Computed values

Crystal & Symmetry & Method & Result & expt. \\
\hline
ordered Sr₀.₅Ca₀.₅O & P4/mmm & r²SCAN0 & net spin moment 0.0 μ_B/atom & - \\
Ca₂NiSi₃ & Fmmm & DFT (r2SCAN) & average energy of a set of vacancies 2.12 eV & - \\
rocksalt zirconium(III) nitride & - & DFT-PBEsol & enthalpy of formation -1.9 eV per atom & formation enthalpy -87 kcal/mol (298 K) \\
cubic vanadium(IV) carbide & - & DFT-PBEsol & enthalpy of formation -0.5 eV per atom & formation enthalpy -100.9 kJ/mol (298 K) \\